Computed values

At the vdW-DF3-opt2 level, Al$_5$As$_4$Sb (space group Imm2, #44) shows a cell volume per atom of 24 Å³ per atom.

At the GGA-PBEsol level, intermetallic AgY$_4$Ga$_3$ (space group P4/mmm, #123) shows a cell volume per atom of 22 Å³ per atom.

According to GGA-PBEsol, Al5P2As3 (space group I-4m2) (at 1.5 GPa) has a static ε$_r$ of 11.

According to GGA-PBEsol, Cu$_3$Si (copper silicide) (space group P6$_3$/mmc, #194) has a cell volume per atom of 12 Å³ per atom.

According to HSE, intermetallic ScRhNiZn (space group F-43m, #216) has a ΔE$_f$ of -0.7 eV per atom.

According to MS2, intermetallic ZrHfAg (space group P4/nmm, #129) has a mean density of states in a window of roughly ±0.2 eV centred on E$_F$ of 0.955 states/eV per atom.

At the GAM level, NbWMo3 (space group Cmcm) shows an incompressibility of 254 GPa.

At the GGA-PBEsol level, ZnPdAu6 (space group I4/mmm) shows a wavenumber of the lowest-lying optical phonon at the Brillouin zone centre (negative if imaginary) of 54.18 cm^-1.

At the LDA level, intermetallic TiRuPtAl (space group F-43m, #216) shows a mean density of states in a window of roughly ±0.2 eV centred on E$_F$ of 0.938 states/eV per atom and a mean magnitude of the group velocity on the Fermi surface of 2.539 10⁵ m/s.

According to HSE, LaAu$_2$InO$_4$ (lanthanum gold indium oxide) (space group P-3m1, #164) has a calculated minimum vertical band gap of 2.201 eV.

At the AM05 level, Cd$_2$Pb$_2$STe$_3$ (space group P3m1, #156) shows a calculated minimum vertical band gap of 1.252 eV.

At the GGA-PBEsol level, Cs$_2$BaCaZnSe$_4$ (space group Cm, #8) (+3% (010) biaxial strain) shows a cell volume per atom of 36 Å³ per atom.

At the HSE level, intermetallic SrNiAgZn$_2$ (space group Cmcm, #63) (remark: without LO-TO splitting) shows a highest Γ-point phonon frequency of 206 cm^-1.

At the LDA level, InAl$_4$AsPSb$_3$ (space group Cm, #8) (remark: doubtful: it includes the strain energy of another functional's geometry) shows an energy of mixing ΔE$_{mix}$ (reference states: InAl$_4$As$_2$Sb$_3$ and InAl$_4$P$_2$Sb$_3$, both in space group Cm) of 0.378 meV/atom.

According to r²SCAN, ZnAl$_2$SeTe$_3$ (space group P1, #1) (-0.75% axial strain in the [001] direction) has a cell volume per atom of 29 Å³ per atom.

At the HSE level, BeHgS₅Zn₃ (space group #160) (remark: without LO-TO splitting) shows a highest Γ-point phonon frequency of 605 cm^-1.